Simulation summary

Q: What does r²SCAN give for Ag5Te2Br (P4/ncc)?
A: The D_calc is 7.55 g/cm3, the cohesive energy is 2.68 eV atom⁻¹ and the N(EF) is 0.004 per eV per atom.

Task: estimate the r2SCAN+rVV10, for the best-conducting or the mean polarisation result for BaCu2Sb2 (P4/nmm) (remark: above a zero of ε1 at 1.72 eV that is too damped to count).
Answer: lowest plasmon energy ħω_p (highest-conductivity or averaged polarization) 12.39 eV

Task: estimate the r²SCAN result for ScRh3Si7 (R-3c).
Answer: spectral bandwidth of optical hyperbolicity 0.00 eV, CIELAB chroma 0.00, lightness index L* 76, a* value 0.00, b* 0.00 and minimum plasma energy over polarizations 1.19 eV

Q: What does HSE give for Zn6SiO8 (Cm)?
A: The E_f is -1.69 eV atom⁻¹.

Task: estimate the r2SCAN+rVV10 result for NaWO2N (Pmc2_1).
Answer: D_calc 7.24 g/cm3 and cohesive energy 5.76 eV atom⁻¹

Q: What does r2SCAN+rVV10 give for LaPS4 (Pnna)?
A: The E_f is -1.28 eV atom⁻¹.

Task: estimate the HSE result for GaBN2 (R-3m).
Answer: E_f -0.41 eV atom⁻¹

Task: estimate the at 1064 nm, r2SCAN carried to HSE06's gap by Miller's rule result for Y2(CO3)2(SO4) (Fdd2) (wavelength: 1064).
Answer: max. d_eff (phase-matched, λ = 1064 nm) 2.39 pm/V, NLO FOM d²/n³ (phase-matched, 1064 nm) 1.23 pm²/V², Kurtz–Perry effective NLO coefficient dKP at a fundamental wavelength of 1064 nm 2.04 pm/V and maximum SHG coefficient d for parallel pump and harmonic polarizations at 1064 nm 3.12 pm/V